With r2SCAN+rVV10, we obtain for Ho2GeI2 [R-3m, #166] (remark: 4f levels left out) a convex hull distance ΔE_hull of 0.0 meV per atom, a theoretical density of 6.87 g cm⁻³ and a spin-orbit-corrected formation energy per atom of -1.414 eV/atom.
With r2SCAN+U, we obtain for Zn2Fe(PO4)2 [P-1] a valence-band hole effective mass at an angle of 25° to the reciprocal axis a* of 18 m_e and a m*h (12° off [011]) of 34 m_e.
With r2SCAN, we obtain for barium nickel selenide (BaNiSe2) [P4/nmm, #129] a maximum ρλ over the transport axes of 408 ×10⁻¹⁶ Ω m².
With r2SCAN, we obtain for intermetallic Zr3Ga4 [Cmcm, #63] a maximum ρλ over the transport axes of 20.8 ×10⁻¹⁶ Ω m².
Calculations on Hg2RhF8 [P-1] with r2SCAN yield a Vzz(Rh) of -21.0 ×10²¹ V/m² and a Rh-site field-gradient asymmetry parameter of 0.30.
With r2SCAN, we obtain for calcium yttrium tantalum nitride (Ca3Y2TaN6) [C2/m, #12] (remark: metallic, and in good metals electrons carry most of the heat) a K/μ of 1.57, a compressional wave velocity of 7.02 km s⁻¹, a transverse sound velocity of 4.12 km s⁻¹, an average elastic wave velocity vm of 4.57 km s⁻¹, a Debye temperature TD of 566 K and an amorphous limit of the lattice thermal conductivity of 1.5 W m⁻¹ K⁻¹.
Calculations on intermetallic Ta2NbCo9 [R-3m, #166] with r2SCAN yield a Vzz(Ta) of -2.38 ×10²¹ V/m², a Ta-site field-gradient asymmetry parameter of 0.00, an absolute value of eQV_zz/h at the tantalum nucleus of 182 MHz, a highest Ta NQR frequency of 39.1 MHz, a Vzz(Nb) of -1.81 ×10²¹ V/m² and a Nb-site field-gradient asymmetry parameter of 0.00.
With r2SCAN+rVV10 shifted to the HSE06 gap, we obtain for C2H3KN8O2 [P-1] a long-wavelength refractive index of 1.80, an optical permittivity ε_opt of 3.25, a 589 nm refractive index of 1.87, an optical anisotropy Δn in the long-wavelength limit of 0.594, a Δn(589 nm) of 0.706 and a V-number of 15.
Calculations on strontium calcium yttrium sulfide (SrCa2YS4) [P2/m, #10] with r2SCAN yield a mean atoms-in-molecules (AIM) basin volume for Sr of 17.7 Å³, a mean atoms-in-molecules (AIM) basin volume for Ca of 13.5 Å³, a mean atoms-in-molecules (AIM) basin volume for Y of 15.8 Å³ and a mean atoms-in-molecules (AIM) basin volume for S of 31.7 Å³.
Calculations on rubidium praseodymium zirconium sulfide (Rb3Pr3ZrS8) [R-3m, #166] with r2SCAN+rVV10 shifted to the HSE06 gap yield a long-wavelength refractive index of 2.21, an optical permittivity ε_opt of 4.87, a 589 nm refractive index of 2.35, an optical anisotropy Δn in the long-wavelength limit of 0.162, a Δn(589 nm) of 0.217 and a direct optical absorption onset E_onset at 1 μm⁻¹ of 3.14 eV.
Calculations on BaSrZn3 [Cmcm] with r2SCAN+rVV10 yield a hyperbolic bandwidth of 0.00 eV and a mean ε2 over 800–2500 nm (interband only, no Drude term) of 35.
Calculations on strontium iron oxide (Sr6Fe5O15) [P1, #1] with HSE06 yield a calculated minimum direct band gap of 1.92 eV.
With r2SCAN+rVV10, we obtain for CoPd2Te6 [P-31m] a shear modulus G of 29.9 GPa, a Young's modulus (Y) of 77.4 GPa, a Poisson ratio of 0.29, a theoretical density of 8.04 g cm⁻³, a bulk modulus of elasticity of 58.1 GPa and a universal anisotropy factor AU of 0.89.
With r2SCAN, we obtain for strontium copper antimonide (SrCu6Sb4) [P-6, #174] a maximum ρλ over the transport axes of 20.8 ×10⁻¹⁶ Ω m².
Calculations on LaPtZn2Al [Imm2] with r2SCAN yield a bulk modulus K of 93 GPa.
With r2SCAN, we obtain for Zn4MnSe4S [Imm2] a mean atoms-in-molecules (AIM) basin volume for Zn of 14.4 Å³, a mean atoms-in-molecules (AIM) basin volume for Mn of 14.7 Å³, a mean atoms-in-molecules (AIM) basin volume for Se of 31.1 Å³ and a mean atoms-in-molecules (AIM) basin volume for S of 28.2 Å³.